Computed values

Within r2SCAN meta-GGA, Tl2YBiS4 (Imma) (remark: doubtful: it includes the strain energy of another functional's geometry) is found to have a ΔE$_f$ of -0.97 eV atom⁻¹.

Within r2SCAN meta-GGA, ordered W$_{0.75}$Mo$_{0.25}$Ge$_{0.5}$Si$_{1.5}$ (Pm, monoclinic) is found to have a cell length a of 4.563 Å, a lattice parameter b of 4.584 Å, a c lattice constant of 7.932 Å, a calculated density of 9.620 g/cc, an avg. NN distance r$_{NN}$ of 2.591 Å and a lattice angle β of the conventional cell of 90.23 degrees.